[r²SCAN+rVV10] orthorhombic CsCeCdSe₃ [No. 63]: maximum magnetic moment on an individual atom = 1.02 μ_B, magnetisation μ_0M = 0.00 T, energy change from FM to the most stable non-FM ordering = -1 meV per magnetic atom
[r²SCAN+rVV10] monoclinic CaLa₂IrO₆ [No. 11] (remark: the magnetic order is undecided): maximum magnetic moment on an individual atom = 0.45 μ_B, magnetisation μ_0M = 0.00 T, magnitude of the spin polarisation of the Fermi-level density of states = 0.00 %, energy change from FM to the most stable non-FM ordering = -2 meV per magnetic atom
[r2SCAN] orthorhombic Nb₂Fe [No. 65]: maximum magnetic moment on an individual atom = 2.16 μ_B, magnetisation μ_0M = 0.28 T, magnitude of the spin polarisation of the Fermi-level density of states = 22 %, energy change from FM to the most stable non-FM ordering = 10 meV per magnetic atom
[r2SCAN] monoclinic SrMn₂PtTe₆ [No. 12]: maximum magnetic moment on an individual atom = 4.19 μ_B, magnetisation μ_0M = 0.31 T, magnitude of the spin polarisation of the Fermi-level density of states = 96 %, energy change from FM to the most stable non-FM ordering = 11 meV per magnetic atom